First-principles data

When IrFeNiO₆ (space group P3̄1c) is calculated with r2SCAN+U, the field gradient Vzz (O) is 5.24 ×10²¹ V/m², the field gradient's asymmetry (O) is 0.80, the quadrupole coupling size (O) is 3.24 MHz and the highest NQR line (O) is 0.887 MHz.
When BiLaF₆ (space group Amm2) is calculated with DFT (r2SCAN), the mean Bader charge (La) is 2.40 e, the mean Bader charge (Bi) is 2.30 e and the mean Bader charge (F) is -0.78 e.
When CuTe (space group C2/m) is calculated with DFT (r2SCAN), the states at the Fermi level is 0.52 per eV per atom.
We ran DFT (r2SCAN) on AgZnF3 (space group P4/mbm) and found that its formation energy is -2.03 eV/atom.
When AlFe₂VB₄ (space group Pmmm) is calculated with DFT (r2SCAN) (remark: metallic, and in good metals electrons carry most of the heat), the bulk over shear modulus is 1.35, the longitudinal sound speed is 9.24 km/s, the transverse sound speed is 5.64 km/s, the mean sound speed is 6.23 km/s, the Debye temperature is 905 K and the minimum lattice thermal conductivity is 2.7 W/(m K).
When PdCa₂Sb₂ (space group C2/m) is calculated with r2SCAN+rVV10, the volume is 25.4 Å³/atom.
When W₂VSe₂S₄ (space group P3m1) is calculated with r2SCAN+rVV10, the sizes of spin moments (with spin-orbit coupling, V) is 0.97 μB and the net spin moment (with spin-orbit coupling) is 1.00 μB per formula unit.
When TaRuZnO₆ (space group P4₂nm) is calculated with DFT (r2SCAN), the mean Bader basin volume (Zn) is 8.6 Å³, the mean Bader basin volume (Ru) is 9.7 Å³, the mean Bader basin volume (Ta) is 9.0 Å³ and the mean Bader basin volume (O) is 12.1 Å³.
When Au₅Ag₆Mg (space group C2/m) is calculated with DFT (r2SCAN), the mean interband ε2 from 800 to 2500 nm is 26.
When AgSc₂Ge₂ (space group P4/mbm) is calculated with DFT (r2SCAN), the plasma frequency is 3.69 eV, the rms Fermi velocity is 4.41 ×10⁵ m/s, the resistivity times mean free path is 17.3 ×10⁻¹⁶ Ω m², the lowest plasma frequency is 3.46 eV, the highest plasma frequency is 3.81 eV and the resistivity times mean free path along best axis is 16.4 ×10⁻¹⁶ Ω m².
We ran r2SCAN+rVV10 on TaOCl₂ (space group C2/m) and found that its field gradient Vzz (Ta) is -56.5 ×10²¹ V/m², its field gradient's asymmetry (Ta) is 0.18, its quadrupole coupling size (Ta) is 4333 MHz, its highest NQR line (Ta) is 926 MHz, its field gradient Vzz (O) is -1.46 ×10²¹ V/m² and its field gradient's asymmetry (O) is 0.18.
When PbK₈Te₆ (space group I4̄2m) is calculated with r2SCAN+rVV10, the formation energy is -1.09 eV/atom.
We ran DFT (r2SCAN) on Ir₂Fe (space group I4/mmm) and found that its states at the Fermi level is 0.85 per eV per atom.
When W₃Si₄ (space group I4/mmm) is calculated with DFT (r2SCAN), the mean interband ε2 from 800 to 2500 nm is 21.
When TlKSiSe₃ (space group C2/m) is calculated with hybrid DFT (HSE06), the computed band gap is 2.41 eV.
We ran DFT (r2SCAN) on TcKCsO₄ (space group P2₁/m) and found that its mean Bader charge (Cs) is 0.89 e, its mean Bader charge (K) is 0.87 e, its mean Bader charge (Tc) is 2.32 e and its mean Bader charge (O) is -1.02 e.